Simulation summary

Calculations on the O_i defect in GaInO4Zn (P2/m) (Ga and Zn ordered in rows, charge +1, spin 1/2, about Cs symmetry, nucleus: In with 6 O at 2.14 to 2.26 Å, 5.71 Å from the atom with the most spin, mean of 2 alike) with HSE06 (remark: the state is in doubt; the isotropic part lacks core polarization) yield a ¹¹⁵In hyperfine A-tensor eigenvalue with the smallest absolute value of -7.33 MHz, a ¹¹⁵In A-tensor principal component (middle in magnitude) of -8.82 MHz and a principal ¹¹⁵In hyperfine coupling constant of largest magnitude of -8.94 MHz.

Calculations on the V_In defect in c-In2O3 (charge -2, spin 1/2, on the In site with 6 O at a mean 2.19 Å, about C1 symmetry, nucleus: In with 6 O at 2.15 to 2.20 Å, 2.2 Å from the atom with the most spin) with HSE06 (remark: this charge is never the stable one; the isotropic part lacks core polarization) yield a ¹¹⁵In hyperfine A-tensor eigenvalue with the smallest absolute value of -161 MHz, a ¹¹⁵In A-tensor principal component (middle in magnitude) of -162 MHz and a principal ¹¹⁵In hyperfine coupling constant of largest magnitude of -163 MHz.